Relaxed structures from a DFT study of Hf(CH3)2Cp2 adsorbed on Si-terminated HfSi(210) (axes b < c < a)

They can include metastable forms and reference structures, such as a clean host or a free molecule. Learned potentials proposed many of the starting structures, and made any amorphous part.

A slab (C12H16Hf49Si48), relaxed in rev-vdW-DF2 with the first 40 atoms held:
125
Lattice="14.6273 0 0 -0.3528 14.6231 0 0 0 25" pbc="T T F"
Si 0.354 1.42 6
Si 6.852 2.216 6
Si 11.236 5.076 6
Si 3.107 5.872 6
Si 7.491 8.732 6
Si 13.99 9.527 6
Si 3.746 12.387 6
Si 10.244 13.183 6
Hf 12.425 0.544 6.156
Hf 2.293 3.295 6.156
Hf 8.68 4.2 6.156
Hf 13.176 6.951 6.156
Hf 4.935 7.856 6.156
Hf 9.431 10.607 6.156
Hf 1.19 11.512 6.156
Hf 5.686 14.262 6.156
Hf 9.094 0.878 6.669
Hf 13.59 3.629 6.669
Hf 5.349 4.534 6.669
Hf 9.845 7.285 6.669
Hf 1.604 8.19 6.669
Hf 6.1 10.94 6.669
Hf 12.486 11.846 6.669
Hf 2.355 14.596 6.669
Si 4.535 1.957 6.825
Si 11.034 2.753 6.825
Si 0.79 5.613 6.825
Si 7.289 6.409 6.825
Si 11.673 9.269 6.825
Si 3.543 10.065 6.825
Si 7.928 12.925 6.825
Si -0.201 13.721 6.825
Si 4.901 0.217 8.543
Si 9.285 3.077 8.543
Si 1.156 3.873 8.543
Si 5.54 6.732 8.543
Si 12.038 7.528 8.543
Si 1.795 10.388 8.543
Si 8.293 11.184 8.543
Si 12.677 14.044 8.543
Hf 0.35 1.287 8.758
Hf 6.714 2.214 8.764
Hf 11.228 4.941 8.758
Hf 2.969 5.869 8.766
Hf 7.488 8.597 8.756
Hf 13.857 9.524 8.754
Hf 3.746 12.256 8.755
Hf 10.116 13.17 8.769
Hf 11.657 1.621 9.245
Hf 3.391 2.563 9.25
Hf 7.908 5.279 9.248
Hf 14.274 6.207 9.229
Hf 4.168 8.934 9.238
Hf 10.531 9.867 9.246
Hf 0.424 12.59 9.243
Hf 6.783 13.524 9.246
Si 13.503 3.587 9.348
Si 9.756 7.243 9.347
Si 6.019 10.903 9.348
Si 2.273 14.562 9.35
Si 9.056 0.795 9.353
Si 5.306 4.46 9.359
Si 1.572 8.102 9.383
Si 12.458 11.755 9.397
Hf 4.815 0.235 11.187
Hf 9.289 2.989 11.188
Hf 1.057 3.888 11.184
Hf 5.54 6.657 11.192
Hf 11.933 7.528 11.169
Hf 1.81 10.32 11.161
Hf 8.212 11.197 11.184
Hf 12.686 13.959 11.193
Si -0.12 8.385 11.26
Si 6.351 9.247 11.348
Si 7.383 1.085 11.373
Si 13.83 1.926 11.364
Si 3.619 4.76 11.381
Si 10.077 5.579 11.365
Si 10.792 12.041 11.385
Si 2.605 12.904 11.357
Hf 1.496 0.612 11.617
Hf 5.995 3.343 11.629
Hf 12.356 4.246 11.613
Hf 8.625 7.907 11.618
Hf 4.892 11.58 11.616
Hf 9.399 14.3 11.624
Hf 2.233 7.021 11.756
Hf 13.165 10.62 11.766
Si 14.244 6.06 12.002
Si 4.042 8.988 12.031
Si 0.291 12.643 12.037
Si 11.508 1.64 12.062
Si 3.409 2.422 12.064
Si 7.754 5.304 12.063
Si 10.53 9.714 12.056
Si 6.811 13.381 12.063
H 1.701 8.34 13.646
H -0.094 10.265 13.664
H 13.074 9.146 13.903
H 1.193 6.65 14.202
C 13.743 9.896 14.358
C 1.708 7.583 14.474
H 2.748 7.404 14.782
H 13.173 10.745 14.769
H 1.358 11.703 14.799
H 13.131 6.494 14.892
H 3.313 9.873 15.016
C 1.558 11.085 15.673
C 2.589 10.123 15.79
C 13.392 6.921 15.86
Hf 0.425 8.832 15.902
H 11.88 8.548 16.107
H 0.535 5.7 16.473
C 12.743 8.012 16.492
C -0.156 6.512 16.686
C 0.826 11.095 16.892
C 2.5 9.536 17.082
H -0.035 11.722 17.114
H 3.15 8.758 17.477
C 13.434 8.297 17.697
C -0.122 7.362 17.819
C 1.424 10.155 17.77
H 13.178 9.075 18.412
H 0.585 7.3 18.642
H 1.106 9.938 18.786

A slab (C12H16Hf49Si48), relaxed in rev-vdW-DF2 with the first 40 atoms held:
125
Lattice="14.6273 0 0 -0.3528 14.6231 0 0 0 25" pbc="T T F"
Si 0.354 1.42 6
Si 6.852 2.216 6
Si 11.236 5.076 6
Si 3.107 5.872 6
Si 7.491 8.732 6
Si 13.99 9.527 6
Si 3.746 12.387 6
Si 10.244 13.183 6
Hf 12.425 0.544 6.156
Hf 2.293 3.295 6.156
Hf 8.68 4.2 6.156
Hf 13.176 6.951 6.156
Hf 4.935 7.856 6.156
Hf 9.431 10.607 6.156
Hf 1.19 11.512 6.156
Hf 5.686 14.262 6.156
Hf 9.094 0.878 6.669
Hf 13.59 3.629 6.669
Hf 5.349 4.534 6.669
Hf 9.845 7.285 6.669
Hf 1.604 8.19 6.669
Hf 6.1 10.94 6.669
Hf 12.486 11.846 6.669
Hf 2.355 14.596 6.669
Si 4.535 1.957 6.825
Si 11.034 2.753 6.825
Si 0.79 5.613 6.825
Si 7.289 6.409 6.825
Si 11.673 9.269 6.825
Si 3.543 10.065 6.825
Si 7.928 12.925 6.825
Si -0.201 13.721 6.825
Si 4.901 0.217 8.543
Si 9.285 3.077 8.543
Si 1.156 3.873 8.543
Si 5.54 6.732 8.543
Si 12.038 7.528 8.543
Si 1.795 10.388 8.543
Si 8.293 11.184 8.543
Si 12.677 14.044 8.543
Hf 0.344 1.291 8.769
Hf 6.718 2.205 8.758
Hf 11.236 4.943 8.755
Hf 2.974 5.865 8.758
Hf 7.491 8.593 8.766
Hf 13.858 9.524 8.756
Hf 3.748 12.249 8.764
Hf 10.11 13.177 8.756
Hf 11.659 1.626 9.246
Hf 3.388 2.553 9.245
Hf 7.91 5.28 9.228
Hf 14.272 6.212 9.244
Hf 4.177 8.935 9.25
Hf 10.527 9.866 9.238
Hf 0.425 12.591 9.246
Hf 6.783 13.517 9.248
Si 9.055 0.788 9.347
Si 5.309 4.446 9.348
Si 1.571 8.107 9.35
Si 12.451 11.763 9.348
Si 13.5 3.599 9.397
Si 9.758 7.25 9.383
Si 6.027 10.896 9.359
Si 2.272 14.556 9.353
Hf 4.813 0.219 11.188
Hf 9.287 2.972 11.168
Hf 1.07 3.88 11.193
Hf 5.557 6.634 11.184
Hf 11.969 7.542 11.161
Hf 1.815 10.303 11.187
Hf 8.218 11.183 11.192
Hf 12.692 13.964 11.184
Si 10.081 5.566 11.259
Si 10.787 12.056 11.348
Si 7.383 1.069 11.365
Si 13.826 1.94 11.385
Si 3.641 4.733 11.364
Si -0.094 8.4 11.357
Si 6.367 9.217 11.381
Si 2.603 12.891 11.373
Hf 1.491 0.602 11.624
Hf 5.995 3.315 11.613
Hf 2.272 6.994 11.618
Hf 13.155 10.654 11.616
Hf 4.893 11.558 11.629
Hf 9.393 14.297 11.618
Hf 12.348 4.279 11.766
Hf 8.661 7.886 11.756
Si 7.763 5.246 12.001
Si 14.328 6.08 12.039
Si 10.583 9.742 12.03
Si 11.506 1.622 12.056
Si 3.411 2.404 12.062
Si 4.035 8.95 12.064
Si 0.281 12.616 12.063
Si 6.812 13.364 12.063
H 9.988 7.376 13.64
H 11.941 5.64 13.662
H 10.881 4.14 13.912
H 8.3 6.848 14.186
C 11.603 4.842 14.363
C 9.224 7.378 14.462
H 12.475 4.309 14.776
H 9.03 8.417 14.764
H 8.284 4.06 14.857
H 13.386 7.047 14.877
H 11.533 8.991 14.958
C 12.734 7.27 15.721
C 8.663 4.366 15.832
C 11.76 8.296 15.765
Hf 10.488 6.121 15.898
H 10.354 2.945 16.177
H 7.333 6.084 16.355
C 9.761 3.789 16.52
C 8.171 5.442 16.614
C 12.701 6.578 16.962
C 11.125 8.245 17.037
H 13.326 5.731 17.238
H 10.326 8.9 17.378
C 9.966 4.522 17.716
C 8.978 5.55 17.774
C 11.723 7.198 17.783
H 10.729 4.323 18.464
H 8.852 6.274 18.575
H 11.469 6.912 18.8

A slab (C12H16Hf49Si48), relaxed in rev-vdW-DF2 with the first 40 atoms held:
125
Lattice="14.6273 0 0 -0.3528 14.6231 0 0 0 25" pbc="T T F"
Si 0.354 1.42 6
Si 6.852 2.216 6
Si 11.236 5.076 6
Si 3.107 5.872 6
Si 7.491 8.732 6
Si 13.99 9.527 6
Si 3.746 12.387 6
Si 10.244 13.183 6
Hf 12.425 0.544 6.156
Hf 2.293 3.295 6.156
Hf 8.68 4.2 6.156
Hf 13.176 6.951 6.156
Hf 4.935 7.856 6.156
Hf 9.431 10.607 6.156
Hf 1.19 11.512 6.156
Hf 5.686 14.262 6.156
Hf 9.094 0.878 6.669
Hf 13.59 3.629 6.669
Hf 5.349 4.534 6.669
Hf 9.845 7.285 6.669
Hf 1.604 8.19 6.669
Hf 6.1 10.94 6.669
Hf 12.486 11.846 6.669
Hf 2.355 14.596 6.669
Si 4.535 1.957 6.825
Si 11.034 2.753 6.825
Si 0.79 5.613 6.825
Si 7.289 6.409 6.825
Si 11.673 9.269 6.825
Si 3.543 10.065 6.825
Si 7.928 12.925 6.825
Si -0.201 13.721 6.825
Si 4.901 0.217 8.543
Si 9.285 3.077 8.543
Si 1.156 3.873 8.543
Si 5.54 6.732 8.543
Si 12.038 7.528 8.543
Si 1.795 10.388 8.543
Si 8.293 11.184 8.543
Si 12.677 14.044 8.543
Hf 3.743 12.251 8.749
Hf 0.355 1.282 8.761
Hf 6.721 2.211 8.759
Hf 11.234 4.942 8.759
Hf 2.972 5.865 8.757
Hf 7.48 8.603 8.77
Hf 13.853 9.524 8.763
Hf 10.113 13.176 8.753
Hf 11.66 1.622 9.245
Hf 3.391 2.552 9.246
Hf 7.914 5.277 9.246
Hf 14.272 6.209 9.245
Hf 4.166 8.938 9.239
Hf 10.526 9.872 9.238
Hf 0.426 12.592 9.246
Si 5.311 4.45 9.348
Si 9.762 7.247 9.35
Si 1.562 8.105 9.349
Hf 6.78 13.513 9.256
Si 9.063 0.787 9.375
Si 13.509 3.588 9.352
Si 6.004 10.905 9.406
Si 12.451 11.765 9.353
Si 2.274 14.557 9.35
Hf 4.814 0.244 11.172
Hf 9.304 3.001 11.184
Hf 1.071 3.882 11.186
Hf 5.553 6.645 11.182
Hf 11.954 7.534 11.183
Hf 1.801 10.294 11.18
Hf 8.21 11.182 11.182
Hf 12.692 13.963 11.19
Si 7.386 1.107 11.317
Si 10.774 12.053 11.343
Si 2.601 12.889 11.308
Si 13.841 1.927 11.362
Si 3.643 4.738 11.36
Si 10.09 5.585 11.366
Si -0.108 8.394 11.373
Si 6.345 9.243 11.373
Hf 1.499 0.6 11.62
Hf 6.006 3.347 11.617
Hf 12.379 4.258 11.621
Hf 2.247 6.98 11.615
Hf 8.634 7.914 11.62
Hf 13.147 10.652 11.623
Hf 9.407 14.313 11.726
Hf 4.884 11.59 11.853
Si 4.017 8.904 12.014
Si 10.563 9.717 12.031
Si 6.795 13.4 12.005
Si 11.531 1.66 12.061
Si 3.411 2.416 12.058
Si 7.774 5.301 12.066
Si 14.295 6.063 12.062
Si 0.287 12.613 12.061
H 8.869 0.377 13.649
H 3.895 12.286 13.715
H 4.776 10.693 13.816
H 9.391 13.35 13.765
H 5.193 0.863 13.967
H 9.023 10.851 14.08
C 4.747 11.747 14.22
C 8.703 14.082 14.261
H 6.628 9.746 14.563
C 5.615 0.45 14.883
H 7.566 1.523 15.038
C 8.395 11.043 14.95
Hf 6.714 12.957 14.96
H 9.282 14.468 15.12
C 7.142 10.449 15.215
H 4.313 11.525 15.206
C 6.854 0.819 15.461
H 3.635 13.73 15.615
C 4.619 14.164 15.763
C 8.727 11.882 16.053
H 9.644 12.453 16.163
C 6.676 10.941 16.463
C 6.995 0.118 16.683
C 5.47 13.951 16.873
H 5.743 10.669 16.95
C 7.676 11.804 16.99
H 7.84 0.191 17.363
H 5.254 13.319 17.731
H 7.637 12.314 17.949

A slab (C12H16Hf49Si48), relaxed in rev-vdW-DF2 with the first 40 atoms held:
125
Lattice="14.6273 0 0 -0.3528 14.6231 0 0 0 25" pbc="T T F"
Si 0.354 1.42 6
Si 6.852 2.216 6
Si 11.236 5.076 6
Si 3.107 5.872 6
Si 7.491 8.732 6
Si 13.99 9.527 6
Si 3.746 12.387 6
Si 10.244 13.183 6
Hf 12.425 0.544 6.156
Hf 2.293 3.295 6.156
Hf 8.68 4.2 6.156
Hf 13.176 6.951 6.156
Hf 4.935 7.856 6.156
Hf 9.431 10.607 6.156
Hf 1.19 11.512 6.156
Hf 5.686 14.262 6.156
Hf 9.094 0.878 6.669
Hf 13.59 3.629 6.669
Hf 5.349 4.534 6.669
Hf 9.845 7.285 6.669
Hf 1.604 8.19 6.669
Hf 6.1 10.94 6.669
Hf 12.486 11.846 6.669
Hf 2.355 14.596 6.669
Si 4.535 1.957 6.825
Si 11.034 2.753 6.825
Si 0.79 5.613 6.825
Si 7.289 6.409 6.825
Si 11.673 9.269 6.825
Si 3.543 10.065 6.825
Si 7.928 12.925 6.825
Si -0.201 13.721 6.825
Si 4.901 0.217 8.543
Si 9.285 3.077 8.543
Si 1.156 3.873 8.543
Si 5.54 6.732 8.543
Si 12.038 7.528 8.543
Si 1.795 10.388 8.543
Si 8.293 11.184 8.543
Si 12.677 14.044 8.543
Hf 0.35 1.286 8.756
Hf 6.719 2.212 8.755
Hf 11.236 4.944 8.756
Hf 2.978 5.859 8.769
Hf 7.487 8.599 8.758
Hf 13.851 9.525 8.764
Hf 3.738 12.253 8.758
Hf 10.106 13.18 8.766
Hf 11.658 1.623 9.238
Hf 3.394 2.555 9.246
Hf 7.914 5.278 9.244
Hf 14.273 6.213 9.246
Hf 4.166 8.932 9.245
Hf 10.528 9.874 9.249
Hf 0.418 12.591 9.248
Hf 6.784 13.519 9.228
Si 13.509 3.591 9.349
Si 9.763 7.25 9.35
Si 6.013 10.898 9.348
Si 2.266 14.554 9.347
Si 9.062 0.791 9.383
Si 5.32 4.444 9.397
Si 1.566 8.106 9.353
Si 12.444 11.771 9.359
Hf 4.796 0.217 11.169
Hf 9.299 3.007 11.163
Hf 1.075 3.885 11.184
Hf 5.548 6.648 11.193
Hf 11.952 7.546 11.187
Hf 1.799 10.301 11.188
Hf 8.194 11.198 11.184
Hf 12.677 13.969 11.192
Si 7.371 1.074 11.264
Si 13.841 1.936 11.348
Si 3.654 4.729 11.385
Si 10.095 5.592 11.356
Si -0.107 8.397 11.373
Si 6.34 9.237 11.364
Si 10.756 12.07 11.38
Si 2.586 12.89 11.364
Hf 1.488 0.596 11.618
Hf 12.382 4.268 11.617
Hf 2.262 6.989 11.624
Hf 8.633 7.923 11.617
Hf 13.133 10.654 11.629
Hf 4.865 11.557 11.613
Hf 6.027 3.308 11.764
Hf 9.372 14.331 11.755
Si 11.533 1.676 12.031
Si 7.78 5.331 12.036
Si 6.753 13.371 11.999
Si 3.394 2.402 12.057
Si 14.301 6.069 12.063
Si 4.017 8.951 12.062
Si 10.546 9.733 12.064
Si 0.264 12.616 12.063
H 9.299 1.033 13.661
H 6.086 1.772 13.825
H 7.325 3.154 13.767
H 8.28 13.995 14.158
C 6.598 2.58 14.381
C 9.215 0.256 14.464
H 9.402 4.058 14.489
H 5.858 3.26 14.835
H 9.871 14.601 14.8
H 5.883 13.628 14.976
H 11.067 2.163 15.413
C 9.372 3.609 15.483
Hf 7.961 1.53 15.89
C 6.067 14.144 15.918
H 4.799 1.058 15.955
C 10.246 2.609 15.969
C 5.673 0.612 16.425
H 7.64 4.655 16.439
C 8.443 3.925 16.511
H 7.878 13.096 16.714
C 7.124 13.872 16.828
C 9.851 2.287 17.296
C 6.278 1.036 17.638
C 8.745 3.118 17.636
C 7.391 0.18 17.892
H 10.33 1.559 17.947
H 5.933 1.847 18.274
H 8.226 3.131 18.59
H 8.051 0.23 18.755
